DFT results

Crystal & System & Method & Remark & Result \\
\hline
reaction Mo(N(CH3)2)4(g) + 4 (CH3)2NNH2(g) → Mo(s) + 4 CH3NCH2(g) + 8 HCN(g) + 14 H2(g) & - & rev-vdW-DF2 & this method missed its lab check, putting depositions too far uphill & electronic energy of reaction 15.34 eV; reaction free energy at 200 °C with each gas at 1 bar -2.42 eV; reaction free energy at 300 °C with each gas at 1 bar -5.35 eV; reaction free energy at 400 °C with each gas at 1 bar -8.31 eV \\
MoO$_{2}$Cl$_{2}$ on F-terminated wurtzite ZnO(10$\bar{1}$0), 11.9 F per nm² & molecular adsorption, coverage 0.75 nm⁻² & rev-vdW-DF2//r2SCAN+rVV10 & not checked against measurements; partly dissociated, with a bond stretched by over 18%; the surface is metastable, as it has a lower form; at best metastable, as a reacted form is lower in r2SCAN+rVV10; a bond of the surface opens & E$_{ads}$ (negative for stable adsorption) -0.70 eV \\
the gas-phase ligand exchange Ni(acac)2 + BH3 → NiH(acac) + BH2OC(CH3)(CHC(CH3)(O)) & acac: acetylacetonate & ωB97M-V//ωB97X-D3(BJ) & - & Eckart tunnelling factor κ at 100 °C for the highest TS 1.2; Eckart tunnelling factor κ at 200 °C for the highest TS 1.1; Eckart tunnelling factor κ at 300 °C for the highest TS 1.1; Eckart tunnelling factor κ at 400 °C for the highest TS 1 \\
bixbyite indium oxide & $\mathrm{Zn_{In}}$, charge +1, spin 1, on the In site with 6 O at a mean 2.19 Å, about C2 symmetry, nucleus: In with 6 O at 2.13 to 2.29 Å, 4.79 Å from the atom with the most spin, mean of 2 alike & PBEsol on HSE06 geometries & a lower, rearranged state exists; the isotropic part lacks core polarization & A$_{iso}$(¹¹⁵In) -33.6 MHz; axial component of the ¹¹⁵In hyperfine tensor, (A∥ − a$_{iso}$)/2 1.40 MHz \\